Simulation summary

Sc2Co3Al (space group P6_3/mmc), (10-10) surface, 13.0 Å film | r2SCAN | net moment 0.53 μB per atom